DFT results

According to HISS, chalcopyrite copper aluminium disulphide [No. 122] has a calculated E_g of 3.63 eV. Experiment gives it a band gap of 3.5 eV (chalcopyrite).

At the r2SCAN+rVV10 level, TiSeTe [No. 12] shows a calculated E_g of 0.00 eV.